First-principles data

PET-OMat-S (machine-learned potential) predicts that Hf4MoSi3C8 in P3m1, no. 156 has a G_VRH of 31.93 GPa, a polycrystalline Young's modulus (Hill) of 89.93 GPa, an elastic modulus C11 of 252.3 GPa, an elastic modulus C12 of 112.7 GPa, an elastic modulus C13 of 106.7 GPa and an elastic modulus C33 of 317.2 GPa. rigid-ion Morse (force field) predicts that ZnZrO3 in Pnma, no. 62 has a volume per atom of 11.5 Å³ per atom. WC predicts that BaSr2Bi2O6 in I4/mmm, no. 139 (remark: doubtful: it includes the strain energy of another functional's geometry) has an enthalpy of formation of -2.05 eV atom⁻¹. DFT (PBEsol) predicts that Nb2Co7 in C2/m, no. 12 (at 15 GPa) (remark: doubtful) has a longest Nb–X distance (X = first-shell neighbor) of 3.155 Å. r²SCAN+D3(BJ) predicts that C10H10Cl2HgN6O2 in P-1, no. 2 (remark: without LO-TO splitting) has an ω_max(Γ) of 3578 1/cm. SevenNet-l3i5 (machine-learned potential) gives Hf3Al5 in Pmmm a bulk elastic modulus of 109 GPa. PBEsol+DMFT gives NbN in Cmcm a maximum PM-phase persistent d-shell moment of 0.084 μB, a maximum instantaneous local moment of a d shell of 1.590 μB and a quasiparticle mass renormalisation of 1.103. DFT (r2SCAN) predicts that GdMn2Si2 in I4/mmm, no. 139 (+1.6% biaxial strain in the (001) plane, other dimensions held) has a largest atomic spin magnetic moment of 6.810 μB.